Calculated properties

fully quasi-harmonic phonons in HSE06 (with r²SCAN's k-mesh correction) run on rhombohedral CuScO₂ finished: average linear thermal expansion coefficient at 300 K (HSE06, full QHA) = 5.0 ppm/K